Within HISS, vacant O site near the boundary between non-crystalline Y2O3 and non-crystalline SiO2 (4.3 Å deep in the a-SiO2 layer measured from interface 1, bonded to 2 Si) (remark: one site in one model; shallow levels aren't counted) is found to have a stable charge with the Fermi level at the VBM of amorphous Y2O3 of 2 e and a stable charge with the Fermi level at the CBM of amorphous Y2O3 of 0.00 e.